First-principles data

At the GGA-PBEsol level, Cd4S3Te (P3m1) shows a VRH shear modulus G of 14.97 GPa, an E_VRH of 41.12 GPa, a C11 of 75.68 GPa, a C12 of 46.22 GPa, a C13 of 39.68 GPa and a C33 of 85.61 GPa.